First-principles data

Formula	System	Functional	Remark	Result
the reaction SiClI* → SiCl* + I* on Si-terminated TiSi(210) (axes b < c < a)	-	RPBE//rev-vdW-DF2	not checked against measurements	Δ$_{r}$E for separately adsorbed species 0.14 eV
gas-phase dissociative ionization e⁻ + Co(NH2)(chd) → Co(NH2)⁺ + chd + 2 e⁻	chd: 1,3-cyclohexadiene	PBE0-D3(BJ)//ωB97X-D3(BJ)	not checked against measurements; a ground state's spin is unsure	thermochemical reaction threshold ΔE(0 K) 9.10 eV
the gas-phase ligand exchange Rh(CH2CHCHCH2)Cp + Al(CH3)3 → Rh(CH2CHCHCH2)(CH3) + Al(CH3)2Cp	-	ωB97M-V//ωB97X-D3(BJ)	not checked against measurements	ΔH$_{TS}$ (298 K, singlet, step 1 of 2, vs. separated reactants) 60.3 kJ/mol
Hf$_{2}$Si$_{2}$O$_{5}$N$_{2}$ in non-crystalline form	reaction Si-O + HF → Si-F + H-O of one molecule with one Si-O bond, site-averaged over 2 representative bonds	r2SCAN on r2SCAN+rVV10 geometries	barely checked against measurements; a learned potential made the glass; probably about 0.2 eV too low, to judge by coupled cluster on molecules; the search is unsure in glasses with a metal; many such bonds gave no path; the molecule may have easier ways to react; at some sites the attacked bond doesn't fully break; at some sites a higher saddle may lie on the way; at some sites it includes the molecule's move from another atom, where it may react more easily	E$_{a}$ (from the molecule's lowest state next to the bond) 1.31 eV
rutile SnO$_{2}$(110) pre-fluorinated to 4.7 terminal and 4.7 bridging F per nm², with 1.6 HF per nm² subsequently adsorbed	1.29 nm² slab cell	HSE06//r2SCAN+rVV10	sensitive to the slab's thickness	highest occupied state of the slab's upper half relative to the vacuum level -10.95 eV; local LUMO energy in the slab's upper half (vacuum level as zero) -7.65 eV
InGaZnO$_{4}$ in non-crystalline form	reaction Ga-O + H2 → Ga-H + H-O of one molecule with one Ga-O bond, at one 1.86 Å bond picked as typical, with the attacked Ga bonded to 4 O, and the leaving O to 2 Ga, 1 Zn and 1 In at angles of 83°, 98° and 116° to the bond	transition-state theory on r2SCAN+rVV10	not checked against measurements; a learned potential made the glass; other bonds change too; the search is unsure in glasses with a metal; reducing the cations instead may be far more favourable; the attacked bond doesn't fully break; no tunnelling or back reaction	log10 of the reaction rate constant k in s⁻¹ at 400 °C, starting from the molecular precursor state beside the bond 4.8; log10 of the reaction rate per bond in s⁻¹ at 400 °C, in equilibrium with the gas at 1 bar -9.6; log10 of the reaction rate constant k in s⁻¹ at 900 °C, starting from the molecular precursor state beside the bond 8.3; log10 of the reaction rate per bond in s⁻¹ at 900 °C, in equilibrium with the gas at 1 bar -2.7
gas-phase dissociative ionization e⁻ + InMe3(PMe3) → InMe3 + PMe3⁺ + 2 e⁻	-	ωB97M-V//ωB97X-D3(BJ)	not checked against measurements	thermochemical reaction threshold ΔE(0 K) 8.49 eV
free-standing monolayer 1H-MoS$_{2}$ with one Re_Mo substitutional defect and one adsorbed In atom	at the site where it adsorbs	r2SCAN+rVV10	-	In Bader charge 0.71 e; In magnetic moment (Hirshfeld) 0.00 μB; total spin magnetic moment 0 μB; nearest-neighbor In–S distance 2.85 Å